First-principles data

We ran r2SCAN ΔSCF on interstitial gallium paired with substitutional indium on the gallium site in β-gallium oxide [C2/m, #12] (charge +1, on the Ga site with 6 O at 1.94 to 2.07 Å, atom: In with 6 O at 2.09 to 2.22 Å, part of the defect) (remark: such values missed their lab check, which had only other elements) and found that its In 3d core-level binding energy shift relative to substitutional In on the Ga site in charge state 0 is 0.38 eV, its initial-state component of the In 3d XPS chemical shift, referenced to indium substituting for gallium in the 0 charge state is 0.44 eV and its final-state screening term in ΔEB(In 3d) relative to In_Ga(q = 0) is -0.06 eV.
We ran r²SCAN on an O atom (neighbours Ga at 1.82 Å (which has 4 O), Ga at 1.88 Å (4 O), In at 2.22 Å (6 O); 1.54 Å from the defect) at an O vacancy holding one H (charge +1; as H on metal; the missing O was bonded to 2 Ga and 1 Zn; nearest metals Ga at 1.8 Å, Ga at 2.0 Å, Zn at 2.7 Å, Zn at 2.9 Å and Zn at 3.2 Å) in amorphous InGaZnO4 (cooled at 3 K/ps) (remark: such values missed their lab check; a learned potential made the glass) and found that its ¹⁷O C_Q is 3.56 MHz and its EFG asymmetry parameter η is 0.44.
We ran r2SCAN+rVV10 on the reaction Mo(CO)6 → Mo(CO)5* + CO at a full inhibitor layer of iodoethane (bound by EtI + H* → C2H5* + HI; 4.5 per nm²), less one molecule per cell, on amorphous Al2O3 surface with an OH density of 7.2 nm⁻² (1.11 nm² cell) (remark: not checked against measurements; one patch of a glass that a learned potential made; the slab has a lower form) and found that its reaction energy from the separated reactants to the adsorbed products is 0.45 eV.
When the gas-phase reaction [AlH2(OiPr)]2 → 2 AlH2(OiPr) is calculated with PBE0-D3(BJ) (remark: not checked against measurements), the ΔH_diss(298 K) is 254.3 kJ/mol and the ΔS_rxn at 298 K and 1 bar is 213 J/(mol K).
We ran PBEsol ΔSCF on r2SCAN+rVV10 geometries on an F atom (bonded to Si of the surface) of reacted SiF4 (split into F3Si (on O) and F (on Si)) on dehydrated amorphous SiO2 with strained, exposed Si sites and 1.4 free OH/nm² (coverage 0.69 per nm²) (remark: its lab check passed, but had no case like this; one small patch, and a learned potential made the glass; the surface is metastable, as it has a lower form; other products may be lower) and found that its F 1s XPS peak position on a binding-energy scale zeroed at the adsorbate-free surface's vacuum level and calibrated with one measured line is 692.71 eV.
When the Ti-N bond-breaking reaction in wet etching of an oxidized titanium nitride surface (modeled as the cluster Ti(OH)3-NHTi(OH)3) by aqueous NH3 (3 further explicit waters, etchant at 1 mol/L, a path on which the metal first binds the new group) is calculated with r2SCAN-D4/SMD//B3LYP-D4 (remark: this method missed its lab check; the change with temperature is unreliable; the metal has fewer neighbors than in many solids, so may react far more easily than its film; the metal may hold too few waters; ωB97M-V's barriers on metals are below measured ones; forms with a further bridge, which can be much lower, were left out), the decadic logarithm of the Eyring–Polanyi rate per bond in s⁻¹ at 80 °C with etchant at 1 mol dm⁻³ is 6.2.
When an O atom (bonded to 1 Ga and 2 Zn; 2.87 Å from the defect) at an O vacancy holding one H (charge -1; as H on metal; the missing O was bonded to 1 Ga and 3 Zn; nearest metals Zn at 1.4 Å, Zn at 1.9 Å, Zn at 2.0 Å, Ga at 2.3 Å and Zn at 3.3 Å) in non-crystalline Ga-Zn oxide of metal composition Ga:Zn = 1:5 is calculated with r²SCAN (remark: such values missed their lab check; a learned potential made the glass; it may ionize in a larger cell; metals trap two of the electrons, and in HSE06 such forms are almost never as stable as charge +1; the sign means little, as η is near 1), the ¹⁷O C_Q is 4.48 MHz and the EFG asymmetry parameter η is 0.93.
When HCl/m-HfO2(-111) at a coverage of 6.9 HCl per nm², starting from the clean surface (1.31 nm² cell) is calculated with r2SCAN+rVV10 (remark: a rebuilt layer, which a real surface needn't reach), the mean atoms-in-molecules (AIM) charge by Bader partitioning for added Cl with Hf coordination number 1 is -0.68 e and the mean Cl-Hf bond length for added Cl bonded to 1 Hf is 2.540 Å.